DFT results

HSE06 on r²SCAN geometries gives an O atom (bonded to 1 In, 1 Ga and 2 Zn at 1.90 to 2.19 Å) in amorphous In-Ga-Zn oxide (In:Ga:Zn = 2:1:3) (defect-free, quenched sample 2) (remark: such values missed their lab check; a learned potential made the glass) a C_Q(¹⁷O) of -3.05 MHz.

HSE06 on r²SCAN geometries predicts that an O atom (bonded to 3 Ga; 3.02 Å from the defect) at an O vacancy holding one H (charge -1; as H on metal; the missing O was bonded to 3 Ga; nearest metals Ga at 1.7 Å, Ga at 1.9 Å, Ga at 2.3 Å, Ga at 3.4 Å and Ga at 3.6 Å) in a-Ga2O3 (remark: such values missed their lab check; a learned potential made the glass; metals trap two of the electrons, and in HSE06 such forms are almost never as stable as charge +1) has a C_Q(¹⁷O) of 6.39 MHz.

LAK on r²SCAN geometries gives an O atom (neighbours Ga at 1.87 Å (which has 4 O), In at 2.13 Å (5 O), Zn at 2.15 Å (5 O), In at 2.55 Å (6 O); 3.91 Å from the defect) at interstitial H (charge -1; as H on metal; nearest metals Zn at 1.6 Å, Zn at 1.8 Å, Ga at 3.0 Å, Zn at 3.4 Å and Zn at 3.4 Å) in a-InGaZnO4 obtained at a quenching rate of 3 K ps⁻¹ (remark: such values missed their lab check; a learned potential made the glass; usually not the lowest form at this charge; includes a lasting rearrangement of the glass) a C_Q(¹⁷O) of -2.62 MHz and an EFG asymmetry parameter η of 0.48.

r²SCAN predicts that an O atom (bonded to 2 In and 1 Ga; 3.76 Å from the defect) at an O vacancy (charge 0; the missing O was bonded to 1 In, 1 Ga and 1 Zn; nearest metals Ga at 1.5 Å, In at 1.7 Å, Zn at 2.3 Å, In at 3.2 Å and Zn at 3.4 Å) in amorphous multicomponent oxide with In, Ga and Zn cations in a mole ratio of 4:2:3 (remark: such values missed their lab check; a learned potential made the glass) has a C_Q(¹⁷O) of 4.16 MHz and an EFG asymmetry parameter η of 0.81.